First-principles data

crystal	space group	functional	lowest optical phonon frequency at Γ (imaginary shown as negative) [cm⁻¹]
rhombohedral ordered Sc0.2In0.6Al0.2N	R3m	SevenNet-0 (machine-learned potential)	53.87
tetragonal Mo8Ni	I4/mmm	MACE-MPA-0 (machine-learned potential)	79.23